Computed values

crystal, symmetry, functional, EFG Vzz (B) [×10²¹ V/m²], asymmetry parameter η of the B EFG tensor, absolute value of the nuclear quadrupole coupling constant of boron [MHz], position of the highest-frequency peak in the boron NQR spectrum [MHz]
Dy3Ni13B2, P6/mmm, r²SCAN, -0.63, 0.00, 0.619, 0.309